Calculated properties

Calculations on a (010)-oriented ordered Mg$_{0.8}$Cd$_{0.2}$O surface (Immm) (8.7 Å slab) with PBEsol yield an electron affinity of 2.83 eV. In experiments on Cs2O (R-3m), the electron affinity is 0.6 eV (n-type). With PBE, we obtain for a (11-20)-oriented Cs$_{2}$O surface (R-3m) (12.8 Å slab) an electron affinity of 1.49 eV. In the lab, SiO2 (amorphous) shows an electron affinity of 0.9 eV (298 K). Calculations on a (001)-oriented alpha-cristobalite SiO$_{2}$ surface (P4$_{1}$2$_{1}$2) (8.8 Å slab) with PBEsol yield an electron affinity of 4.46 eV. Calculations on a (110)-oriented SiSe$_{2}$ surface (I-42d) (8.0 Å slab) with PBE0@PBE yield an electron affinity of 3.69 eV. With PBEsol, we obtain for a (001)-oriented Sc$_{2}$SnO$_{5}$ surface (Cmcm) (10.4 Å slab) an electron affinity of 2.07 eV. With vdW-DF-cx, we obtain for a 2D form of W$_{2}$MoS$_{3}$Se$_{3}$ (Cm) (1-layer) (remark: doubtful) an electron affinity of 3.81 eV. Calculations on a 2D form of ordered Sn$_{0.5}$Ge$_{0.5}$Se$_{2}$ with PBE yield an electron affinity of 5.55 eV. With rev-vdW-DF2, we obtain for the (010) surface of SnSi3CGe3 (Cm) (3.8 Å film) an electron affinity of 4.05 eV. Calculations on a 2D form of As$_{2}$Te$_{3}$ with PBE+rVV10L yield an electron affinity of 4.12 eV. Calculations on the (001) surface of LiAlO2 (P41212) (14.1 Å film) with RPBE yield an electron affinity of 2.16 eV. As measured, GaN (P63mc) has an electron affinity of 4.1 eV (n-type). Calculations on a (110)-oriented beta-GaN surface (9.5 Å slab) with PBE0@PBE yield an electron affinity of 3.35 eV. Calculations on a (10-10)-oriented NaLi$_{2}$H$_{3}$ surface (P-3m1) (13.1 Å slab) with HSE06@PBE yield an electron affinity of 1.04 eV.